First-principles data

TiNi2Ga (110) (space group P4/mmm, no. 123), 4.3 Å thick film; LDA; theoretical band gap: 0.0 eV
ScAsO4 (space group P21/c); M06-HF; median energy of the optical transitions: 19.27 eV
HfZr3Ir4Ni4 (space group Cm, no. 8); r²SCAN-L; density of states within about 0.4 eV of the Fermi level: 0.752 states/eV per atom
Ge2SeTe, Br_Se in a sheet, doped with 11.1% bromine, biaxially strained in-plane by +0.75%; LDA (remark: doubtful); work function: 3.6 eV
CaRuAsF (100) (space group P4/nmm, no. 129), 12.1 Å thick film; PBEsol+DMFT; largest lasting moment of a d shell in the paramagnet: 0.174 μB; largest instantaneous moment of a d shell: 1.476 μB; mass enhancement of the quasiparticles: 1.172
Ca2TaPt3Si4 (space group P-4m2, no. 115); HISS; density of states within about 0.4 eV of the Fermi level: 0.290 states/eV per atom
TiRuRhZn, (110) film, about 9 Å thick; PBEsol; density of states within about 0.2 eV of the Fermi level: 0.647 states/eV per atom
TiPt6Ga (space group P4/mmm, no. 123), neutral V_Pt (next to 8 Pt and 4 Ti), 32-atom cell, μi = μi(pure element); PBEsol (remark: doubtful); formation energy: 2.1 eV
A15 Mo3Ir; optB86b-vdW; density of states within about 0.4 eV of the Fermi level: 1.107 states/eV per atom
Ga4AlSb5 (space group Cm, no. 8), neutral V_Sb (site 3 of 5), 30-atom cell, μi = μi(pure element); PBEsol (remark: doubtful); formation energy: 2.6 eV
Au3CuSn4 (space group P-3m1, no. 164), Bi_Sn (site 1 of 4), 1/24 substitution; r2SCAN; lattice constant a: 4.320 Å; lattice constant c: 21.74 Å; mean distance from the doped site to its 6 nearest neighbours: 2.891 Å; change in volume per atom: 0.634 %
VTaCSe2 (space group P3m1, no. 156); rVV10; volume: 17 Å³/atom
Ga2NP (010) (space group Cm, no. 8), 7.0 Å thick film; HSE06; mean distance to the nearest neighbour: 2.002 Å; distance between the film's outermost nuclei: 6.424 Å; shortest distance between two atoms: 1.849 Å
Mn2Rh3Sb (space group P-3m1, no. 164), Cu_Mn, 1/12 substitution; MACE-MPA-0 (machine-learned potential); substitution energy: 0.3 eV
Fe5Pt5Pd2, thin film exposing the (100) face, film thickness ~12 Å, plane indexed on the ordered lattice, Co replacing the outermost Fe atoms; r2SCAN; magnetic moment: 1.4 μB/atom
NbPdSi (110) (space group Pnma, no. 62), 6.5 Å thick film; r²SCAN+rVV10; work function: 4.3 eV
GaAl2BN4 (100) (space group I-4, no. 82), 8.5 Å thick film; r2SCAN; mean distance to the nearest neighbour: 1.693 Å; distance between the film's outermost nuclei: 7.885 Å; shortest distance between two atoms: 1.513 Å
Ta4VN5 (space group P-6m2, no. 187), Bi_V, 1/4 substitution; SG4; density of states within about 0.4 eV of the Fermi level: 0.200 states/eV per atom
LaAgSeTe (11-20) (space group R-3m, no. 166), 4.7 Å thick film; HSE06; mean distance to the nearest neighbour: 2.767 Å; distance between the film's outermost nuclei: 3.031 Å; shortest distance between two atoms: 2.717 Å
Cu2GeSTe2 (100) (space group Imm2, no. 44), 8.3 Å thick film; vdW-DF3-opt1; work function: 5.2 eV
V5W2Cr (100) (space group I4/mmm, no. 139), 8.5 Å thick film; HISS; theoretical band gap: 0.0 eV
Sr4AlGaTe8 (space group Pm, no. 6); PET-OMAD-S (machine-learned potential); bulk modulus: 28 GPa
Ga6Se5S, neutral V_Se (site 4 of 5) in a sheet, supercell size: 36 atoms; r2SCAN; ionization potential: 5.7 eV
CdI2-type vanadium(II) bromide (space group P-3m1, no. 164), 2D sheet, 2L; rVV10 (remark: not the ground state); magnetic moment: 1.0 μB/atom
SnGeTa2O6 (space group C2); PBEsol (remark: doubtful: the cell and its end members may not have kept one structure); energy of mixing from SnTaO3 and GeTaO3 in the C2 structure: -6.094 meV/atom
SnSi4 (space group Imm2, no. 44), Sb_Sn, 1/10 substitution; HSE06; substitution energy: 0.7 eV
MgPtCu4 (space group F-43m, no. 216); TM; density of states within about 0.4 eV of the Fermi level: 0.360 states/eV per atom
CoNi2 (0001) (space group P-3m1, no. 164), 18.0 Å thick film; PBEsol; theoretical band gap: 0.0 eV
Ba6SiGeO2 (space group I-42m, no. 121); r²SCANh; theoretical band gap: 0.5 eV
MnFe2Ni3 (space group C2/m); MACE-MPA-0 (machine-learned potential); volume: 11 Å³/atom
Hf4MnFe3 (space group P4/mmm), neutral Hf-on-Mn antisite, 32-atom cell; r2SCAN (remark: doubtful); density of states within about 0.4 eV of the Fermi level: 0.479 states/eV per atom; spin polarisation near the Fermi level: 18.54 %; net spin moment of the cell: 1.998 μB; largest spin moment on one atom: 0.942 μB
HfNb2N (space group P4/nmm, no. 129); PBEsol; density of states within about 0.2 eV of the Fermi level: 0.790 states/eV per atom; shear modulus (Hill average): 64.80 GPa; Young's modulus (Hill average): 176.3 GPa; elastic constant C11: 290.0 GPa; elastic constant C12: 166.7 GPa; elastic constant C13: 163.3 GPa